Computed values

We ran GGA-PBEsol on a neutral Pt-on-Si antisite in Pt2Si (I4/mmm) (24-atom cell) and found that its avg. 1NN radial relaxation around the defect (+ outward, − inward) is 0.115 Å and its maximum host-atom displacement Δr_max is 0.133 Å.
When ordered In0.5Al0.5P0.5Sb0.5(11-20) surface (P3m1) (t_film = 8.6 Å) is calculated with r²SCAN, the IP is 5.36 eV.